Formula  Space group  Case  Theory  Remark  Result
monoclinic HfO2  P21/c  Ru on Hf's site, net spin 2 μB at charge 0 and 1 μB at charge -1  DD-r2SCAN  the host also self-traps holes; from an extrapolated curve; such barriers missed their lab check, and real ones can be far lower  classical hole-capture energy barrier from the crossing of the configuration-coordinate curves, initial charge -1 1.57 eV
the reaction CH2CCHCH* + O* → CH2CCHC* + OH* on Rh(111)  -  -  r2SCAN+rVV10//rev-vdW-DF2  the same calculation in rev-vdW-DF2 missed its lab check; the slab's lower magnetic state isn't used  Ea relative to separately adsorbed reactants 1.41 eV
free-standing Hf0.5Zr0.5O2 slab (parent phase: polar orthorhombic Pca21, orientation: (010), cation layers: 4)  -  polar axis c, Hf and Zr in alternate planes, bare  HSE06 on r2SCAN+rVV10 geometries  this method missed its lab check; the k-mesh can miss a band edge  IE from the bulk valence band edge (two-face mean) 8.47 eV
gas-phase dissociation ZrCp(NMe2) → ZrCp + NMe2  -  -  r2SCAN-D4//ωB97X-D3(BJ)  not checked against measurements; a ground state's spin is unsure  bond strength (BDE, 0 K) 3.60 eV
4H-SiC  P63mc  Nb on C's site, 4H polytype, quasi-cubic (k) C site, charge +1, Nb relaxed off the site, no free-carrier scattering, 1e20 defects/cm³  r2SCAN + T-matrix and Boltzmann transport  this method missed its lab check on dopants that give free carriers; the defect's scattering is probably a little low  mean phonon-defect scattering rate at 2 THz (force-constant perturbation only) 0.30 ns⁻¹; mean phonon-defect scattering rate at 3 THz (force-constant perturbation only) 1.6 ns⁻¹; mean phonon-defect scattering rate at 4 THz (force-constant perturbation only) 6.4 ns⁻¹; mean phonon-defect scattering rate at 6 THz (force-constant perturbation only) 120 ns⁻¹; mean phonon-defect scattering rate at 8 THz (force-constant perturbation only) 170 ns⁻¹; mean phonon-defect scattering rate at 12 THz (force-constant perturbation only) 200 ns⁻¹
reaction Ru(acac)2(CO)2* → Ru(CH3C(O)CHC(CH2)O)(acac)(CO)2* + H* on Ru(0001) precovered with 7.5 H per nm²  -  1.59 nm² cell, acac: acetylacetonate  harmonic transition-state theory on rev-vdW-DF2  this method missed its lab check on clean surfaces' barriers; any barrier to entering the layer is left out; may be too fast, as any rise to the separated fragments isn't counted  log10 of the reactive sticking probability at 300 °C, assuming no blocking by the layer 0.0
Ti(NH3)Cl4(ads) → TiCl4(ads) + NH3(ads) on mixed-terminated (N/Ti) TiN(100)  -  -  rev-vdW-DF2  this method puts whole depositions too far uphill  reaction energy at infinite separation of the adsorbed species 0.13 eV
bare tungsten(110)  -  reaction [CH3S]* + Mo(CO)6 → [CH3S]Mo(CO)5* + CO at a full inhibitor layer of methanethiol (bound by MeSH → CH3S* + ½ H2; 8.1 per nm²), 1.48 nm² cell  optB88-vdW//r2SCAN+rVV10  not checked against measurements; a product has no bond to the surface, and might desorb  adsorbed-product state energy with respect to the isolated reactants 1.04 eV; reaction energy including product desorption, relative to the separated reactants 1.27 eV